HSE06 on r²SCAN+rVV10 geometries gives monoclinic (P21/c) Hf0.5Zr0.5O2 with Ba on 3.12% of the cation sites and compensating vacancies on 1.56% of the O sites (clamped to the polar phase's (001) plane at +1% biaxial strain, in its own lowest orientation, one quasi-random Zr16Hf15BaO63 cell) (remark: not checked against measurements) a relative energy (polar Pca2_1 film = 0) of -42.4 meV per formula unit.